* elementary step cyclo[C(CH2)CHCHCHCH]* → cyclo[C(CH)CHCHCHCH]* + H* over Si-terminated PtSi(011) (lattice parameters b < a < c): optB88-vdW//rev-vdW-DF2 (remark: the same calculation in rev-vdW-DF2 missed its lab check) activation barrier relative to the adsorbed reactant 2.03 eV, apparent activation energy relative to the gas-phase reactant -0.74 eV
* amorphous Ga-Zn mixed oxide with a molar Ga-to-Zn ratio of 1:5, Ga atom (neighbours O at 1.82, 1.83 and 1.91 Å; nearest metal Zn at 2.52 Å; 4.7 Å from the defect) with the most spin in its sphere at an O vacancy holding one H (charge 0; as H on metal; the missing O was bonded to 1 Ga and 3 Zn; nearest metals Ga at 1.7 Å, Zn at 2.2 Å, Zn at 2.3 Å, Zn at 2.7 Å and Zn at 3.3 Å): r2SCAN (remark: a learned potential made the glass; it may ionize in a larger cell; this form is never the stable one in HSE06) s-projected atomic spin population (PAW sphere) 0.087 electrons, p contribution to the atom's net spin in its projector augmented-wave (PAW) sphere 0.103 electrons, atomic d spin population ρd within the PAW radius 0.011 electrons
* gaseous ScCp2F: PBE0-D3(BJ) permanent electric dipole moment 2.08 D, energy of the highest-lying occupied molecular orbital -6.55 eV, calculated HOMO-LUMO energy gap 5.02 eV, zero-point vibrational energy (ZPVE) 447.5 kJ mol⁻¹, standard absolute molar entropy, 298 K 437 J/(mol K), calculated harmonic wavenumber of the strongest IR absorption band 807 1/cm
* AsH3 on (1×1)-H/Ru(0001), H at fcc sites, coverage 0.99 per nm², intact: r²SCAN+rVV10 total Bader charge summed over the adsorbate atoms, net of nuclear charge 0.27 e, ΔΦ_ads -0.83 eV
* cubic titanium nitride (TiN) (No. 225), in compression along [110], other stresses relaxed: r2SCAN dilatation ΔV/V0 at an applied compressive strain of 12% -6.6 %, dilatation ΔV/V0 at an applied compressive strain of 14% -7.7 %, dilatation ΔV/V0 at an applied compressive strain of 16% -8.8 %, dilatation ΔV/V0 at an applied compressive strain of 18% -9.6 %
* rutile (TiO2), oxygen–titanium divacancy, charge -2: r2SCAN O Bader charge (one atom, 2.1 Å from the defect center) -1.04 e, mean Bader charge on 2 O atoms at 2.3 Å from the defect centre -1.00 e, O Bader charge (one atom, 2.5 Å from the defect center) -1.02 e, Ti Bader charge (one atom, 2.5 Å from the defect center) 2.26 e, mean Bader charge on 2 O atoms at 2.9 Å from the defect centre -1.19 e, mean Bader charge on 2 O atoms at 3.0 Å from the defect centre -1.20 e
* pristine W(110), Cl atom (in Cl3Hf; bonded to Hf, and to W of the surface; one of 2 alike) of the adsorbed product of the step HfCl4 → HfCl3* + Cl*, coverage 0.88 per nm²: r²SCAN ΔSCF on r²SCAN+rVV10 geometries (remark: not checked against measurements; the product may have lower forms) Cl 2p3/2 XPS chemical shift referenced to Cl bonded to Hf in the free HfCl4 molecule after addition of the adsorbate-free surface's work function -2.07 eV, ΔBE_initial(Cl 2p3/2) vs. Cl bonded to Hf in HfCl4(g), with Φ of the adsorbate-free surface added 0.54 eV, final-state contribution to the Cl 2p3/2 core-level shift relative to Cl bonded to Hf in gas-phase HfCl4, with the work function of the adsorbate-free surface added -2.61 eV
* beta-Ga2O3 (C2/m), C on Ga's site, tetrahedral Ga site, charge +1, C relaxed off the site, no free-carrier scattering, 1e20 defects/cm³, 300 K, relaxation-time approximation: PBEsol (partly with r²SCAN force constants) + T-matrix and Boltzmann transport (remark: the same calculation in r2SCAN missed its lab check on dopants that give free carriers; the defect's scattering is probably a little low) frequency below which phonons carry 50% of the heat 2.0 THz, phonon mean-free-path threshold below which 50% of heat conduction occurs 77 nm
* the reaction SiH3SiH* → SiH3* + SiH* on Si-terminated Mo5Si3(110): optB88-vdW//rev-vdW-DF2 (remark: the same calculation in rev-vdW-DF2 missed its lab check; the saddle is mainly another motion than the bond's breaking) activation barrier relative to the adsorbed reactant 0.49 eV
* wurtzite GaN (No. 186), complex formed by a fluorine atom occupying a nitrogen lattice site and a fluorine atom occupying a nitrogen lattice site, charge 0, atom: Ga with 1 F at 1.91 Å, 2 N at 1.95 Å and 1 Ga at 2.45 Å, 1.9 Å from the defect: r2SCAN Ga Bader charge q (ground state) 1.06 e, defect-induced change in the Bader charge on gallium -0.55 e
* α-cristobalite SiO2(101) slab terminated by 4.9 single Si–OH groups per nm² of surface, etch step (*O)3Si(CF3) + HF(g) + H2O(g) → (*O)2SiF(CF3) + *OH + H2O(g) (HF breaking the Si-O back bond, with H2O as the proton's relay), 1.63 nm² cell: rev-vdW-DF2//r²SCAN+rVV10 (remark: not checked against measurements; a better way to the gas may need less; the product is barely a minimum) desorption energy of the gas-phase product 0.64 eV
* CH3NH* → CH2NH* + H* on Cu(111): RPBE//rev-vdW-DF2 (remark: not checked against measurements) reaction energy for separately adsorbed reactants and products 0.36 eV
* HF adsorbed on Mo(321) already carrying 7.2 F adatoms per square nanometre, 1.11 nm² cell: rev-vdW-DF2 (remark: an adsorbed state may be short-lived) q_Bader(ads) -0.02 e, work-function difference between the surface with and without the adsorbate -0.18 eV, largest harmonic frequency of the adsorbed species 3308 1/cm
* amorphous Ga-Zn mixed oxide with a molar Ga-to-Zn ratio of 2:1, Ga atom (neighbours O at 1.76, 1.88 and 1.89 Å; nearest metal Ga at 2.88 Å; 1.39 Å from the defect) with the most spin in its sphere at an O vacancy (charge +1; the missing O was bonded to 2 Ga and 1 Zn; nearest metals Ga at 1.4 Å, Ga at 1.8 Å, Zn at 2.6 Å, Ga at 3.5 Å and Zn at 3.6 Å): HSE06 on r²SCAN geometries (remark: a learned potential made the glass; this form is never the stable one in HSE06) s-projected atomic spin population (PAW sphere) 0.053 electrons, p contribution to the atom's net spin in its projector augmented-wave (PAW) sphere 0.085 electrons, atomic d spin population ρd within the PAW radius 0.016 electrons
* amorphous multicomponent oxide with In, Ga and Zn cations in a mole ratio of 1:3:6, Zn atom (bonded to 4 O; 3.20 Å from the defect) at interstitial H (charge -1; as H on metal; nearest metals Ga at 1.6 Å, Zn at 2.1 Å, In at 2.7 Å, Zn at 3.2 Å and Ga at 3.3 Å): r2SCAN (remark: such values missed their lab check; a learned potential made the glass; usually not the lowest form at this charge; includes a lasting rearrangement of the glass; the sign means little, as η is near 1) ⁶⁷Zn quadrupole coupling constant (C_Q) -19.9 MHz, EFG asymmetry parameter η 0.93
* amorphous InGaZnO4, Ga atom (bonded to 4 O; 3.80 Å from the defect) at interstitial H (charge -1; as H on metal; nearest metals Ga at 1.8 Å, In at 2.0 Å, Zn at 2.3 Å, Ga at 2.9 Å and In at 3.2 Å): LAK on r²SCAN geometries (remark: such values missed their lab check; a learned potential made the glass; usually not the lowest form at this charge; includes a lasting rearrangement of the glass; the sign means little, as η is near 1) gallium-71 quadrupolar coupling C_Q 17.4 MHz
* an isolated pair of neutral Ne and Si atoms, lowest electronic state found, head-on collision, by centre-of-mass energy: scalar-relativistic LDA (remark: not checked against measurements) distance of closest approach at 1000 eV 0.3408 angstrom, distance of closest approach at 3000 eV 0.2083 angstrom
* ZrSiO4 (I41/amd), vacancy of Si, charge -1, spin 1/2, about C1 symmetry, nucleus: Zr with 8 O at 1.95 to 2.37 Å, 4.3 Å from the atom with the most spin: HSE06 (remark: the state is in doubt; the isotropic part lacks core polarization) ⁹¹Zr dipolar hyperfine term T (A∥ = a_iso + 2T) -0.55 MHz
* Si(001)–Al2O3 interface, Si atom (bonded to 1 H at 1.48 Å, 1 O at 1.66 Å and 2 Si at 2.33 Å; 0.7 Å into the Si from the interface) in a stack: PBEsol ΔSCF on HSE06 geometries (remark: atoms' shifts narrowly missed their lab check; one small model of the interface; the frozen core made Si's shifts 12% too large in test molecules) ΔBE(Si 2p) vs. the mean in the Si interior 0.74 eV, initial-state (IS) term of the Si 2p core-level shift (CLS) with the mean line inside the Si taken as zero 0.20 eV, electronic relaxation contribution to the Si 2p BE shift from the average over interior atoms of the silicon layer 0.54 eV
* amorphous multicomponent oxide with In, Ga and Zn cations in a mole ratio of 2:2:1, Zn atom (bonded to 4 O at 1.95 to 2.01 Å), defect-free, quenched sample 7: r²SCAN with semicore states (remark: such values missed their lab check; a learned potential made the glass; the sign means little, as η is near 1) ⁶⁷Zn quadrupole coupling constant (C_Q) -13.6 MHz
* amorphous In-Zn mixed oxide with a molar In-to-Zn ratio of 1:1, O atom (bonded to 1 In and 3 Zn at 1.94 to 2.17 Å), defect-free, quenched sample 4: r2SCAN (remark: such values missed their lab check; a learned potential made the glass) ¹⁷O quadrupole coupling constant (C_Q) 3.62 MHz, EFG asymmetry parameter η 0.58
* a-Si2N2O, reaction Si-N + HBr → Si-Br + H-N of one molecule with one Si-N bond, at one 1.73 Å bond picked for a low transition state, with the attacked Si bonded to 1 O and 3 N, and the leaving N to 3 Si at angles of 93° and 156° to the bond: transition-state theory on r²SCAN+rVV10 (remark: not checked against measurements; a learned potential made the glass; may be several orders of magnitude too high; the highest of 2 saddles; rough, as the saddle's unstable mode wasn't resolved; the attacked bond doesn't fully break; a higher saddle may lie on the way; no tunnelling or back reaction) intrinsic rate constant at 25 °C with the molecule in place at the bond (log10 of the value in s⁻¹) 3.2, log10 of the number of reactions per bond per second at 25 °C when equilibrated with the gas at 1 bar -15.8
* Pd2Al3 (P-3m1, No. 164), chlorine displaced off-center from the aluminum lattice site, Al(2d) site: PBEsol + defect scattering theory (remark: not checked against measurements) isotropic average of the dilute-limit defect resistivity per at.% 25.6 μΩ cm per at.%
* Ga vacancy with added 2 H near the interface of amorphous Al2O3 on amorphous InGa3Zn2O8, 2.2 Å into the amorphous InGa3Zn2O8 from interface 1: HSE06 (remark: one site in one model) net spin polarization N↑ − N↓ in charge state -1 0.00 μ_B